First-principles data

At the EAM (force field) level, Pd3PtCo3W (P-4m2) shows a G_VRH of 47.89 GPa, a polycrystalline Young's modulus (Hill) of 134.1 GPa, a second-order elastic constant C11 of 238.8 GPa, a second-order elastic constant C12 of 219.9 GPa, a second-order elastic constant C13 of 208.0 GPa and a second-order elastic constant C33 of 270.8 GPa. According to MACE-MPA-0 (machine-learned potential), WTa6C7 (C2/m) has a G_VRH of 199.6 GPa, a polycrystalline Young's modulus (Hill) of 510.9 GPa, a polycrystalline Poisson's ratio ν (Hill average) of 0.280, a vL (polycrystal) of 6.716 km/s, a speed of sound (shear waves, polycrystal) of 3.712 km/s and a Debye characteristic temperature from elastic data of 552.2 K. According to DFT-PBE, open-framework Si (Si24) (Cmcm) has a G_VRH of 47.24 GPa, a polycrystalline Young's modulus (Hill) of 117.7 GPa, a total energy with respect to the diamond structure of 90.32 meV/atom, a polycrystalline Poisson's ratio ν (Hill average) of 0.246 and a hardness (Vickers, empirical estimate) of 7.134 GPa. Experimentally, Si (Fd-3m) has a shear modulus of 65 GPa (single crystal, approximate), a Young's modulus of 169 GPa (along cantilever length) and a Poisson's ratio of 0.22 (298 K). Experimentally, Si (diamond, Fd-3m) has a Knoop hardness of 1150 kgf/mm² (300 K). According to PET-OMat-S (machine-learned potential), BiIn (P6_3/mmc) has a G_VRH of 6.07 GPa, a polycrystalline Young's modulus (Hill) of 17.38 GPa, a total-energy difference E − E_P4/nmm of 55.81 meV/atom, a polycrystalline Poisson's ratio ν (Hill average) of 0.432, a vL (polycrystal) of 2.454 km/s and a speed of sound (shear waves, polycrystal) of 0.850 km/s.